Computed values

rev-vdW-DF2 run on reaction Al(CH3CH(CH2)CH3)I* → AlI* + CH3CH(CH2)CH3* on Al/Cu-terminated η2-CuAl(001) (axes b < c < a) finished: d_TS(Al-C), breaking bond = 3.48 Å, imaginary frequency of the transition state (magnitude, rigid slab) = 50 1/cm, net adsorbate charge at the transition state from Bader analysis = -0.97 e, ZPE correction to E_a,fwd = -0.04 eV
rev-vdW-DF2 run on Al(C2H5)Br* splitting into AlBr* and C2H5* on the (110) facet of D0₂₃-ZrAl3, Al-terminated finished: d_TS(Al-C), breaking bond = 2.47 Å, imaginary frequency of the transition state (magnitude, rigid slab) = 68 1/cm, net adsorbate charge at the transition state from Bader analysis = -0.82 e, ZPE correction to E_a,fwd = -0.02 eV
rev-vdW-DF2 run on the reaction Al(CH3)3* → Al(CH3)2* + CH3* on Al-terminated θ-CuAl2(001) precovered with 1.1 iPr-amd per nm², 1.83 nm² cell, iPr-amd: N,N'-diisopropylacetamidinate finished: d_TS(Al-C), breaking bond = 2.68 Å, imaginary frequency of the transition state (magnitude, rigid slab) = 86 1/cm, net adsorbate charge at the transition state from Bader analysis = -0.40 e, ZPE correction to E_a,fwd = 0.00 eV
rev-vdW-DF2 run on surface reaction Al(CH3)2Cl_ads → Al(CH3)Cl_ads + CH3_ads on NiAl(100), Al termination (remark: it probably has a faster way to split) finished: d_TS(Al-C), breaking bond = 2.42 Å, imaginary frequency of the transition state (magnitude, rigid slab) = 35 1/cm, net adsorbate charge at the transition state from Bader analysis = -1.34 e, ZPE correction to E_a,fwd = 0.00 eV